{"formula": "Ba2P4Si", "sg": "I-42d", "xc": "r²SCAN+rVV10", "density [g/cc]": 3.93, "energy above the lowest-energy combination of other phases [meV/atom]": -24, "E_coh per atom [eV atom⁻¹]": 4.32}